Computed values

When an interstitial H atom in wurtzite BeO [No. 186] (charge -1, atom: Be with 4 O at 1.58 to 1.67 Å, 3.2 Å from the defect) is calculated with PBEsol ΔSCF on r²SCAN geometries (remark: such values missed their lab check, which had only other elements), the Be 1s core-level binding energy shift from the defect-free crystal is -0.73 eV.